Calculated properties

CrMoRu6 (space group P-6m2, hexagonal) was studied in r²SCAN, where its bulk modulus K equals 318 GPa.

A (001)-oriented slab of Fe2Pt (thickness ≈ 11 Å, Ni substituted for the outermost Fe) was studied in HSE06, where its magnetic moment per atom equals 1.89 μB per atom.

Within MACE-MPA-0 (machine-learned potential), cadmium substituting for aluminum (CdAl) (site 3 of 3) in Al5Co6Fe (space group C2/m, monoclinic) (site fraction 1/15) is found to have a ΔE_sub of 2.47 eV.

Within optB86b-vdW, F2NiPt (space group R-3m, rhombohedral) (remark: doubtful: it includes the strain energy of another functional's geometry) is found to have an E_form of -0.83 eV atom⁻¹.

Within HSE06, the (100) surface of MoO4Zr (space group Cmmm, orthorhombic) (film 13.4 angstroms in thickness) (remark: doubtful: it includes the strain energy of another functional's geometry) is found to have a specific surface energy of 1.00 J m⁻².

The (11-20) surface of AlGaN2 (space group P3m1) (6.3 Å film) was studied in HSE06@PBE, where its calculated bandgap equals 3.51 eV.

A neutral titanium vacancy (Vac_Ti) in Si6TiVW (space group P2, monoclinic) (cell size N_atoms = 36) was studied in r²SCAN, where its average outward breathing displacement of the defect's nearest neighbours equals -0.067 Å and its maximum host-atom displacement Δr_max equals 0.140 Å.

Within PBEsol, tantalum substituting for titanium (TaTi) in D022 titanium trialuminide (space group I4/mmm, tetragonal) (site fraction 1/9) is found to have a density of states within about 0.4 eV of the Fermi energy of 0.419 states/eV per atom.

Within BEEF-vdW, hydrogen substituting for oxygen (H_O) in scheelite-type yttrium vanadate (6.25% H doping) is found to have a calculated E_gap (HOMO-LUMO) of 0.343 eV.

Tungsten substituting for nickel (WNi) in gamma-dinickel orthosilicate (12.5% W doping) was studied in HSE06 (remark: doubtful: differences from other cells or methods may come from unequal k-meshes, smearings or other settings), where its maximum local spin moment equals 1.759 μB.

Within r²SCAN+SOC, the (010) surface of Nb3Pd (space group Cmmm, orthorhombic) (film 6.6 angstroms in thickness) is found to have a density of states within about 0.2 eV of the Fermi energy of 0.953 states/eV per atom.

Within r²SCAN, boron substituting for carbon (BC) (site 2 of 2) in C3Sn2Zr5 (space group C2/m, monoclinic) (site fraction 1/9) is found to have an a of 5.865 Å, a unit cell dimension b of 3.387 Å, a cell length c of 17.46 Å, an average distance from the dopant site to its 6 nearest neighbors of 2.382 Å and a change in average atomic volume of 0.895 %.

trivanadium tetrasulfide (space group P63/m, hexagonal) was studied in HSE12, where its density of states within about 0.4 eV of the Fermi energy equals 0.167 states/eV per atom.

Within PBEsol, the (110) surface of InMgSc2 (space group Pmmm, orthorhombic) (film 7.7 angstroms in thickness) is found to have a density of states within about 0.2 eV of the Fermi energy of 1.352 states/eV per atom.

Within HSE12s, the (101) surface of GaNi2Ti2 (space group P4/mbm, tetragonal) (film 9.6 angstroms in thickness) is found to have a calculated bandgap of 0.00 eV.

MnNaO4Rb2 (space group P21/m, monoclinic) was studied in HSE06, where its minimum distance between any two atoms equals 1.670 Å.